Calculated properties

1. Fr6H2Br3F [Cm]: r2SCAN meta-GGA ΔH_mix relative to Fr3HF2 (P-3m1) and Fr3HBr2 (P-3m1) 22.73 meV atom⁻¹